niobium-doped SnO2 (space group P42/mnm) with 4.17% of the tin substituted (1.1×10²¹ dopant atoms/cm³), neutral dopants in a periodic supercell, undoped r2SCAN lattice parameters, without SOC by TASK on r2SCAN geometries (remark: not checked against measurements; dopant states pin the Fermi level, so the carrier count is an estimate) => mean energy of the second-lowest majority-spin Nb d level in the conduction band (above the valence band edge) 4.58 eV, bottom of the second-lowest majority-spin Nb d level in the conduction band (above the valence band edge) 4.38 eV, top of the second-lowest majority-spin Nb d level in the conduction band (above the valence band edge) 4.70 eV, filling of the second-lowest majority-spin Nb d level in the conduction band 0.0 %, share on Nb of the second-lowest majority-spin Nb d level in the conduction band 72 %
SnO2 (P42/mnm) with Nb on 3.12% of the Sn sites (8.6×10²⁰ cm⁻³), periodic array of neutral dopants, at the undoped r2SCAN lattice, no spin-orbit coupling by TASK on r2SCAN geometries (remark: not checked against measurements; dopant states pin the Fermi level, so the carrier count is an estimate) => mean energy of the second-lowest majority-spin Nb d level in the conduction band (above the valence band edge) 4.74 eV, bottom of the second-lowest majority-spin Nb d level in the conduction band (above the valence band edge) 4.52 eV, top of the second-lowest majority-spin Nb d level in the conduction band (above the valence band edge) 4.89 eV, filling of the second-lowest majority-spin Nb d level in the conduction band 0.0 %, share on Nb of the second-lowest majority-spin Nb d level in the conduction band 69 %
InGaZnO4 (R3m) with Nb on 25% of the Ga sites (3.1×10²¹ cm⁻³), crystal with Ga and Zn in separate layers, periodic array of neutral dopants, at the undoped r2SCAN lattice, site symmetry m, no spin-orbit coupling by DFT (r2SCAN) (remark: not checked against measurements; another form is close in energy, and other methods may prefer it; dopant states pin the Fermi level, so the carrier count is an estimate) => mean energy of the second-lowest majority-spin Nb d level in the conduction band (above the valence band edge) 3.71 eV, bottom of the second-lowest majority-spin Nb d level in the conduction band (above the valence band edge) 3.40 eV, top of the second-lowest majority-spin Nb d level in the conduction band (above the valence band edge) 3.90 eV, filling of the second-lowest majority-spin Nb d level in the conduction band 26 %, share on Nb of the second-lowest majority-spin Nb d level in the conduction band 60 %
hexagonal ZnO (P63mc) in which Nb substitutes for 2.08% of the Zn (dopant concentration 8.8×10²⁰ cm⁻³), periodic array of neutral dopants, at the undoped r2SCAN lattice, site symmetry m, no spin-orbit coupling by TASK on r2SCAN geometries (remark: not checked against measurements; another form is close in energy, and other methods may prefer it; dopant states pin the Fermi level, so the carrier count is an estimate) => mean energy of the second-lowest majority-spin Nb d level in the conduction band (above the valence band edge) 3.28 eV, bottom of the second-lowest majority-spin Nb d level in the conduction band (above the valence band edge) 3.26 eV, top of the second-lowest majority-spin Nb d level in the conduction band (above the valence band edge) 3.29 eV, filling of the second-lowest majority-spin Nb d level in the conduction band 41 %, share on Nb of the second-lowest majority-spin Nb d level in the conduction band 77 %
hexagonal ZnO (P63mc) with Nb substituting for 2.78% of the Zn atoms (1.2×10²¹ cm⁻³), periodic array of neutral dopants, at the undoped r2SCAN lattice, site symmetry m, no spin-orbit coupling by LAK on r2SCAN geometries (remark: not checked against measurements; another form is close in energy, and other methods may prefer it) => mean energy of the second-lowest majority-spin Nb d level in the conduction band (above the valence band edge) 4.77 eV, bottom of the second-lowest majority-spin Nb d level in the conduction band (above the valence band edge) 4.42 eV, top of the second-lowest majority-spin Nb d level in the conduction band (above the valence band edge) 5.12 eV, filling of the second-lowest majority-spin Nb d level in the conduction band 0.0 %, share on Nb of the second-lowest majority-spin Nb d level in the conduction band 50 %
rhombohedral (R3m) InGaZnO4 in which 6.25% of the Ga is replaced by Nb ([Nb] = 7.7×10²⁰ cm⁻³), crystalline, Ga and Zn in distinct layers, ordered neutral dopants, lattice constants fixed at pristine r2SCAN values, dopant site symmetry m, SOC neglected by DFT (r2SCAN) (remark: not checked against measurements; another form is close in energy, and other methods may prefer it) => mean energy of the second-lowest majority-spin Nb d level in the conduction band (above the valence band edge) 3.92 eV, bottom of the second-lowest majority-spin Nb d level in the conduction band (above the valence band edge) 3.59 eV, top of the second-lowest majority-spin Nb d level in the conduction band (above the valence band edge) 4.27 eV, filling of the second-lowest majority-spin Nb d level in the conduction band 0.0 %, share on Nb of the second-lowest majority-spin Nb d level in the conduction band 59 %